Simulation summary

* wurtzite zinc oxide (space group P63mc, No. 186), arsenic-on-oxygen substitution (As_{O}), charge +1, spin 1, about C1 symmetry, nucleus: Zn with 3 O at 1.92 Å and 1 As at 2.47 Å, 2.47 Å from the atom with the most spin: DD-PBE0 on HSE06 geometries (remark: the isotropic part lacks core polarization) a_iso(⁶⁷Zn) -4.73 MHz, axial component (A∥ − A_iso)/2 of the ⁶⁷Zn hyperfine tensor 5.44 MHz